DFT results

With r²SCAN, we obtain for Cu7MgRh6O14 [P-1] a G-modulus of 46 GPa and a tensile modulus of 127 GPa.
Calculations on Na₂MgSc₂Te₅ [P3m1] with r2SCAN+rVV10 yield a G-modulus of 19 GPa and a tensile modulus of 48 GPa.
Calculations on K2Na4PI3 [P-3m1] with r²SCAN yield a G-modulus of 9 GPa and a tensile modulus of 22 GPa.
Calculations on sodium hexafluoroantimonate(V) [P2₁/c] with r²SCAN yield a G-modulus of 9 GPa and a tensile modulus of 19 GPa.
With r2SCAN+rVV10, we obtain for MnS2 [P42/nmc] a G-modulus of 7 GPa and a tensile modulus of 20 GPa.
Calculations on ZrOsSi [P6̄2m] with r²SCAN yield a G-modulus of 119 GPa and a tensile modulus of 304 GPa.
With r2SCAN+rVV10, we obtain for AcRhS₃ [Pnma] a G-modulus of 47 GPa and a tensile modulus of 121 GPa.
With r²SCAN, we obtain for CoPdP [Pnma] a G-modulus of 78 GPa and a tensile modulus of 208 GPa.
Calculations on YGeF₇ [Pmmn] with r2SCAN+rVV10 yield a G-modulus of 32.9 GPa and a tensile modulus of 82.5 GPa.
Calculations on GeSb₄Se₄ [P3̄m1] with r2SCAN+D4 yield a G-modulus of 17 GPa and a tensile modulus of 43 GPa.
Calculations on Ni₂Pd₃ [C2/m] with r²SCAN yield a G-modulus of 64 GPa and a tensile modulus of 171 GPa.
Calculations on FeIn₂AlO₆ [Pmmn] with r2SCAN+U yield a G-modulus of 86 GPa and a tensile modulus of 225 GPa.
Calculations on V₂CrC₂ [I4/mmm] with r²SCAN yield a G-modulus of 152 GPa and a tensile modulus of 371 GPa.
Calculations on VSb₂O₄ [P4₂/mbc] with r²SCAN yield a G-modulus of 30 GPa and a tensile modulus of 78 GPa.
With r²SCAN, we obtain for cubic perovskite potassium magnesium hydride a G-modulus of 35 GPa and a tensile modulus of 80 GPa.
Calculations on LiAgFeNbO₅ [Cmc2₁] with r²SCAN yield a G-modulus of 28 GPa and a tensile modulus of 79 GPa.